Calculated properties

We ran r²SCAN on an O atom (bonded to 3 In; 2.59 Å from the defect) at an O vacancy holding two H (charge 0; as two H on metals; the missing O was bonded to 1 In and 2 Ga; nearest metals Ga at 2.0 Å, Ga at 2.1 Å, In at 2.4 Å, In at 2.9 Å and Ga at 3.6 Å) in a-In-Ga-O (cation ratio In:Ga = 2:1) (remark: not checked against measurements; a learned potential made the glass; with the core hole its sign may differ) and found that its initial-state O 1s binding-energy shift (relative to its element's mean in the defect-free film) is -0.56 eV and its initial-state O 1s binding-energy shift (relative to the same atom without the defect) is 0.02 eV.